First-principles data

formula & space group & system & method & remark & net spin moment [μB/atom] \\
\hline
Fe1 Ni6 & R$\bar{3}$ & - & HSE06 & - & 1.2 \\
Cr2 Mn1 O8 & P$\bar{3}$ & 2D slab, 1-layer slab & rVV10 & - & 0.3 \\
NiAu & P4/nmm & (001) surface, 13.9 Å film & LDA & - & 0.2 \\
Cl4 Fe1 K1(001) surface & P2$_{1}$/c & 9.7 Å thick film & r2SCAN & - & 0.8 \\
Ba3 Fe2 O9 Ru1 & P$\bar{3}$m1 & - & PBEsol+U & - & 0.8 \\
Ti2Co3Al & Cmmm & (100) surface, 4.1 Å film & r2SCAN & doubtful & 0.2 \\
Cl3 Np1(0001) surface & P6$_{3}$/m & 8.4 Å thick film & PBEsol & - & 1.0 \\
Co1 Fe2 & P$\bar{3}$m1 & - & HSE06 & - & 2.5 \\
Nb3ReSe8 & Cm & - & rVV10 & - & 0.1 \\
GdBiO4 & P21/c & (001) surface, 11.6 Å film & BEEF-vdW & - & 1.2 \\
Sr2RuCuO6 & I4/m & - & r2SCAN & doubtful: it relaxed to a cell whose proportions differ from the given one's by over 8% & 0.4 \\
Co2Pd2Ni3 & Imm2 & (010) surface, 8.8 Å film & r2SCAN & - & 1.0 \\